Q: What does r2SCAN meta-GGA give for triclinic Li6Zn3(BO3)4 in P-1?
A: The stiffness coefficient c24 is -24.3 GPa, the stiffness coefficient c25 is -1.8 GPa, the stiffness coefficient c26 is 2.0 GPa, the stiffness coefficient c34 is -38.7 GPa, the stiffness coefficient c35 is 2.0 GPa and the stiffness coefficient c36 is 0.2 GPa.

Q: What does r2SCAN meta-GGA give for orthorhombic FeCo7 in Pmmm?
A: The stiffness coefficient c44 is 150 GPa, the stiffness coefficient c55 is 33.5 GPa and the stiffness coefficient c66 is 152 GPa.

Task: estimate the r2SCAN meta-GGA result for monoclinic TiVS3 in P2_1/m.
Answer: stiffness coefficient c44 57.0 GPa, stiffness coefficient c55 46.0 GPa, stiffness coefficient c66 48.6 GPa, stiffness coefficient c15 -4.1 GPa, stiffness coefficient c25 2.4 GPa and stiffness coefficient c35 17.2 GPa

Task: estimate the r2SCAN meta-GGA result for monoclinic VB3 in C2/m.
Answer: stiffness coefficient c46 -7.1 GPa

Q: What does r2SCAN meta-GGA give for SrCaSi in P4/nmm?
A: The stiffness coefficient c11 is 63.4 GPa, the stiffness coefficient c12 is 27.5 GPa, the stiffness coefficient c13 is 12.6 GPa, the stiffness coefficient c33 is 78.4 GPa, the stiffness coefficient c44 is 17.4 GPa and the stiffness coefficient c66 is 32.6 GPa.

Task: estimate the r2SCAN+rVV10 result for monoclinic SrLaAgTe3 in P2_1/m.
Answer: stiffness coefficient c44 15.9 GPa, stiffness coefficient c55 14.9 GPa, stiffness coefficient c66 31.5 GPa, stiffness coefficient c15 -2.9 GPa, stiffness coefficient c25 -0.9 GPa and stiffness coefficient c35 -1.5 GPa

Q: What does r2SCAN meta-GGA give for rhombohedral Ba6IrPt2Au in R3?
A: The stiffness coefficient c15 is -1.4 GPa.

Task: estimate the r2SCAN+rVV10 result for orthorhombic Sr5As2OSe in Cmc2_1.
Answer: stiffness coefficient c44 16.4 GPa, stiffness coefficient c55 34.9 GPa and stiffness coefficient c66 30.3 GPa